Simulation summary

Task: estimate the r2SCAN result for C on Si's site with added F near the interface of nitrided SiO2 on the polar faces of 4H-SiC (3.2 Å into the 4H-SiC from interface 1, the Si face, (0001), of 4H-SiC against nitrided SiO2) (remark: one site in one model; the passivant doesn't stay bonded at the defect; not checked against measurements).
Answer: binding energy (positive if bound) relative to a free F atom (charge +1 before and after) 2.13 eV and binding energy (positive if bound) relative to a free F atom (Fermi level at the VBM of 4H-SiC) 2.13 eV

Q: What does HSE06 give for a Ge dangling bond (backed by two Ge and one Si) with added F near the interface of SiO2 on relaxed Si0.25Ge0.75(001) (at a depth of 0.5 Å in the Si0.25Ge0.75 from interface 2) (remark: one site in one model; the site was built around H, so may be tight; a lower structure may be missing; not checked against measurements)?
A: The binding energy (positive if bound) relative to a free F atom (charge 0 before and after) is 4.80 eV, the binding energy (positive if bound) relative to a free F atom (Fermi level at the VBM of Si0.25Ge0.75) is 4.80 eV, the binding energy (positive if bound) relative to a free F atom (Fermi level at mid-gap of Si0.25Ge0.75) is 4.40 eV and the binding energy (positive if bound) relative to a free F atom (Fermi level at the CBM of Si0.25Ge0.75) is 3.98 eV.

Task: estimate the HSE06 result for (V_N + F) near the interface of GaN(0001) with overlying Al2SiO5 (at a depth of 0.8 Å in GaN, measured from interface 2 between its N face (000-1) and Al2SiO5) (remark: one site in one model; includes a wider rearrangement of the stack; not checked against measurements).
Answer: binding energy (positive if bound) relative to a free F atom (charge +2 before and after) 6.19 eV, binding energy (positive if bound) relative to a free F atom (charge +1 before and after) 3.25 eV, binding energy (positive if bound) relative to a free F atom (Fermi level at the VBM of GaN) 5.39 eV and binding energy (positive if bound) relative to a free F atom (Fermi level at mid-gap of GaN) 5.29 eV

Q: What does HSE06 give for an O vacancy with added F near the interface of SiO2 on Si(001) (model 3) (5.6 Å into the amorphous SiO2 from interface 1) (remark: one site in one model; includes a wider rearrangement of the stack; not checked against measurements)?
A: The binding energy (positive if bound) relative to a free F atom (charge +1 before and after) is 7.08 eV.